CrB-type vanadium monoboride by r²SCAN -> density 5.72 g/cm³, energy above competing phases -56 meV/atom, cohesive energy 6.35 eV/atom, states at Fermi level 0.28 per eV per atom [expt.: density = 5.6 g/cm³ (orthorhombic, theoretical density)]
Mo3Ge2Si4 (space group Fmmm) by r²SCAN -> energy of formation -0.32 eV per atom
ordered HfSe0.5S1.5 (space group P-3m1) by r²SCAN+rVV10 -> calculated band gap 1.04 eV
MnZnTeO6 (space group P312) by r²SCAN+U -> bulk modulus 151 GPa
BeAu2O3(OH)F (space group P21/m) by r²SCAN+rVV10 -> shear modulus 26 GPa, Young's modulus 72 GPa
Sr3SbBO3 (space group P63/mmc) by r²SCAN -> net moment 0.00 μB per atom
Ni15ScLa47N (space group Cm) by r²SCAN (remark: the magnetic order is undecided) -> net moment 0.04 μB per atom
AgZn2InS4 (space group Pmn21) by HSE06 -> volume 22.2 Å³ per atom